Task: estimate the PBEsol result for La2RuSe [P4/mmm].
Answer: lowest zone-centre optic mode frequency (negative when imaginary) -110.1 cm-1

Q: What does HSE06 give for SnLi₂MgTe₄ [I4̄] (at 3 GPa)?
A: The lowest zone-centre optic mode frequency (negative when imaginary) is 36.45 cm-1.

Q: What does LDA give for orthorhombic SnSe [Pnma] (+0.8% uniaxial strain along [100])?
A: The lowest zone-centre optic mode frequency (negative when imaginary) is 29.31 cm-1.

Q: What does PBEsol give for AlScN₂ [Pmmn]?
A: The lowest zone-centre optic mode frequency (negative when imaginary) is 178.4 cm-1, the directionally averaged lattice thermal conductivity κL at room temperature is 14.36 W m⁻¹ K⁻¹ and the lattice thermal conductivity (κxx + κyy + κzz)/3 at room temperature with one isotope per element is 14.36 W m⁻¹ K⁻¹.

Q: What does r²SCAN give for GaAl₂Zn₆V₃ [C2/m] (at 6 GPa)?
A: The lowest zone-centre optic mode frequency (negative when imaginary) is 129.8 cm-1.

Q: What does r²SCAN give for MnP-type VS (+2.25% shear strain between [001] and [100])?
A: The lowest zone-centre optic mode frequency (negative when imaginary) is 120.0 cm-1.

Task: estimate the MACE-MPA-0 (machine-learned potential) result for Ca2ScRuO6 [Fm-3m] (remark: not the ground state).
Answer: lowest zone-centre optic mode frequency (negative when imaginary) -215.7 cm-1

Task: estimate the PBEsol result for CdTe [P3m1].
Answer: lowest zone-centre optic mode frequency (negative when imaginary) 12.14 cm-1

Task: estimate the SOGGA result for AuAgPt₂ [P2/m] (+2% biaxial strain in the (001) plane, other dimensions held).
Answer: lowest zone-centre optic mode frequency (negative when imaginary) 72.73 cm-1

Q: What does SevenNet-l3i5 (machine-learned potential) give for BiGaO₄ [Cmmm]?
A: The lowest zone-centre optic mode frequency (negative when imaginary) is 109.3 cm-1.

Task: estimate the rVV10 result for HfTe₂ [P6₃mc] (+2% biaxial strain in the (0001) plane).
Answer: lowest zone-centre optic mode frequency (negative when imaginary) 16.64 cm-1

Q: What does r²SCAN give for CaGe₂O₅ [P1̄] (+2% biaxial strain in the (100) plane, other dimensions held)?
A: The lowest zone-centre optic mode frequency (negative when imaginary) is 95.53 cm-1.